Computed values

Q: What does TASK give for InAsSe3 in C2/m?
A: The computed band gap is 1.09 eV.

Q: What does r²SCAN give for MnThB4 in Pbam?
A: The computed band gap is 0.00 eV.

Q: What does DD-r2SCANH with spin-orbit coupling give for AuCs in Fm-3m?
A: The computed band gap is 3.35 eV.
In the lab, AuCs (CsCl type, Pm-3m) shows an optical gap of 2.6 eV (298 K).

Q: What does HSE give for PdRb16Ge7Cl46 in I4/mmm?
A: The computed band gap is 2.73 eV.

Task: estimate the HSE06+D3 result for BiSiSe3 in R-3.
Answer: computed band gap 1.14 eV

Q: What does r2SCANh give for MgCdO2 in R-3m?
A: The computed band gap is 2.90 eV.

Task: estimate the an optimally tuned hybrid with spin-orbit coupling result for AlLaO3 in I4/mcm.
Answer: computed band gap 5.71 eV
When AlLaO3 (perovskite) is measured, the band gap is 5.6 eV (d-state bandgap).

Q: What does DD-r2SCANH with spin-orbit coupling give for MoBeO4 in P3_121?
A: The computed band gap is 7.38 eV.